DFT results

amorphous InGaZnO4, one Ne atom, at one cell's bottleneck, in a ring of 1 Ga, 1 In, 2 Zn and 4 O atoms, centred 1.48 Å from the nearest atom of the undisturbed glass, closest contact Ne to O 2.21 Å by r²SCAN+rVV10 (remark: a learned potential made the glass; bonds of the glass change) => length of the hop over the barrier 3.0 Å, largest net move of an atom of the glass in the hop over the barrier 0.4 Å, barrier of that single hop from its shallower side (at coarser settings) 0.70 eV, barrier of that single hop from its deeper side (at coarser settings) 0.94 eV
TiSi₂O₆ glass, one HCl molecule, at one cell's bottleneck, in a ring of 3 Ti, 4 Si and 7 O atoms, centred 2.14 Å from the nearest atom of the undisturbed glass, closest contact H to O 1.67 Å by r²SCAN+rVV10 (remark: a learned potential made the glass; for the intact gas, which may also react with the glass) => length of the hop over the barrier 5.2 Å, largest net move of an atom of the glass in the hop over the barrier 0.2 Å, barrier of that single hop from its shallower side (at coarser settings) 1.14 eV, barrier of that single hop from its deeper side (at coarser settings) 1.54 eV
amorphous ZnSnO3, one Ne atom, at one cell's bottleneck, in a ring of 4 Sn, 1 Zn and 5 O atoms, centred 1.63 Å from the nearest atom of the undisturbed glass, closest contact Ne to O 2.20 Å by r²SCAN+rVV10 (remark: a learned potential made the glass; the energy may include a settling of the glass) => length of the hop over the barrier 3.7 Å, largest net move of an atom of the glass in the hop over the barrier 0.3 Å, barrier of that single hop from its shallower side (at coarser settings) 0.99 eV, barrier of that single hop from its deeper side (at coarser settings) 1.27 eV